First-principles data

Task: estimate the HSE06 ΔSCF on r2SCAN+rVV10 geometries result for a C atom (in C11H20O2; bonded to O and 2 C, and to C of the surface) of reacted 2,2,6,6-tetramethyl-3,5-heptanedione (enol) (turned into C12H23O2 (with CH3 from the slab, on Si)) on amorphous SiO2 surface with OSiMe3 and OH densities of 2.1 and 2.1 nm⁻², respectively (adsorbed at a surface density of 0.69 × 10¹⁴ per cm²) (remark: not checked against measurements; one small patch, and a learned potential made the glass; the surface is metastable, as it has a lower form; other products may be lower).
Answer: core-level C 1s binding-energy shift (relative to C bonded to O and 2 C in gaseous Hthd, 1.25, 1.43 and 1.53 Å from its heavy neighbours) -1.33 eV

Task: estimate the HSE06 ΔSCF on r2SCAN+rVV10 geometries result for a C atom (in C3H9Si; bonded to 3 H and Si; one of 3 alike) of the adsorbed product of the step SiMe3(NMe2) → SiMe3* + NMe2* on clean monoclinic HfO2(-111) surface (adsorbed at a surface density of 0.76 × 10¹⁴ per cm²) (remark: not checked against measurements; the product may have lower forms).
Answer: shift in carbon 1s binding energy from its value for C bonded to 3 H and one Si in N,N-dimethyltrimethylsilylamine vapour -0.18 eV

Task: estimate the HSE06 ΔSCF on r2SCAN+rVV10 geometries result for a C atom (bonded to 3 H and O) of intact adsorbed MeOH on bare silicon (111) in the adatom and rest-atom (2×2) reconstruction (adsorbed at a surface density of 0.65 × 10¹⁴ per cm²) (remark: not checked against measurements; the real surface's full reconstruction is left out; less sure, as electrons probably drifted into a level that the hole pulls down).
Answer: BE(C 1s) − BE(1s of C bonded to 3 H and O in gaseous MeOH) 0.10 eV

Q: What does PBEsol ΔSCF on HSE06 geometries give for a C atom (bonded to 4 Si at 1.87 to 1.97 Å; 3.1 Å from the defect's centre; 1.3 Å into the 4H-SiC from the interface at the Si face (0001) of 4H-SiC) at a C vacancy (charge +2; 3.8 Å into the 4H-SiC from the interface at the Si face (0001) of 4H-SiC) in a stack of SiO2 on the polar planes of SiC (4H polytype) (remark: atoms' shifts narrowly missed their lab check; one small model of the interface)?
A: The C 1s core-level shift relative to the mean binding energy inside defect-free 4H-SiC is 1.05 eV, the initial-state component of the C 1s binding-energy shift, referenced to the average peak position inside pristine 4H-SiC is 1.16 eV and the screening term in ΔEB(C 1s), with the mean line inside the defect-free 4H-SiC taken as zero is -0.11 eV.